Calculated properties

* Sr2Au2In3 in C2/m: r2SCAN field gradient Vzz (Au) 10.7 ×10²¹ V/m², field gradient's asymmetry (Au) 0.56
* MnAu3Zn in P21/m: r2SCAN field gradient Vzz (Mn) 0.44 ×10²¹ V/m²
* TmPaS4 in P2/m: r2SCAN+rVV10 (remark: 4f levels left out) formation energy with spin-orbit coupling -2.005 eV/atom
* Bi2WO6 in Pca21, interstitial Bi: r2SCAN with HSE06 band edges classical barrier to nonradiative capture (electron capture at charge +5) 0.30 eV, emission peak if radiative (electron capture at charge +5) 1.00 eV
* Rh2Pd3Pt2 in P-1: r2SCAN + spin-orbit coupling magnetic anisotropy constant 1.73 MJ/m³, magnetic anisotropy energy 0.56 meV per magnetic atom, magnetic anisotropy field 8.5 T, magnetic hardness parameter 2.88, bound on the energy product 52 kJ/m³
* podlesnoite (BaCa2(CO3)2F2), S_F, in the growth limit that most favours this defect: r2SCAN with HSE06 band edges formation energy with Fermi level at valence band top (charge +2) -0.66 eV, formation energy with Fermi level at valence band top (charge +1) 0.21 eV
* Yb2MnH6 in Fm-3m: r2SCAN electrons per atom (filled shells, H 1s) 1.1, band centre from the Fermi level (filled shells, H 1s) -4.74 eV
* Ba3Bi2O6 in I4/mmm: r2SCAN + spin-orbit coupling (remark: The undoped crystal's own electrons and holes change the coefficient by 10 μV/K or more up to 10¹⁸ per cm³ at 600 K and up to 10¹⁹ at 900 K, and the second set's often at heavier doping and lower temperature too. Those values hang on the gap, and on giving electrons and holes the same relaxation time. r2SCAN usually makes a gap too narrow. HSE06 gives these bands a gap of 1.00 eV) undoped conductivity over relaxation time (300 K) 1.6e-05 ×10¹⁸ per Ω m s
* half-Heusler TaPtGa, H_i: HSE06 transition level above valence band (+1/-1) 1.13 eV, transition level below conduction band (+1/-1) 0.50 eV
* ScIrGa in Pnma, 193Ir Mössbauer spectrum: r2SCAN quadrupole splitting (Ir) 4.35 mm/s, field gradient Vzz (Ir) 26.8 ×10²¹ V/m², field gradient's asymmetry (Ir) 0.57
* Rb3Na2HgF9 in P-3m1: r2SCAN Curie temperature 36 K, mean field temperature 43 K, Curie Weiss temperature 43 K, magnon bandwidth 14 meV, spin wave stiffness 125 meV Å², exchange stiffness 0.40 pJ/m
* aluminum silicon lanthanum oxide glass (Al0.69Si0.23La0.08O1.615): r2SCAN+U with HSE06's shift (remark: a learned potential made the glass) calculated Tauc gap 6.022 eV, refractive index at 633 nm 1.658
* Zr2Ni3PtSi4 in P-4m2: r2SCAN universal anisotropy index 0.20
* WMo3Se8 in P-6m2: r2SCAN + spin-orbit coupling (remark: The undoped crystal's own electrons and holes change the coefficient by 10 μV/K or more up to 10¹⁸ per cm³ at 900 K, and the second set's often at heavier doping and lower temperature too. Those values hang on the gap, and on giving electrons and holes the same relaxation time. r2SCAN usually makes a gap too narrow) undoped conductivity over relaxation time (c, 600 K) 0.00025 ×10¹⁸ per Ω m s
* Im-3m Nb(110) on Pbca PdSe2(001): r2SCAN+rVV10 with HSE06 band edges (remark: this method failed a lab check: a barrier's change between two metals on one substrate) electron barrier 0.36 eV
* SrAg2SnS4 in I222: r2SCAN rms displacement at 298 K (Ag, a) 0.131 Å, rms displacement at 298 K (Ag, b) 0.163 Å, rms displacement at 298 K (Ag, c) 0.179 Å, rms displacement at 298 K (Sr, a) 0.155 Å, rms displacement at 298 K (Sr, b) 0.149 Å, rms displacement at 298 K (Sr, c) 0.115 Å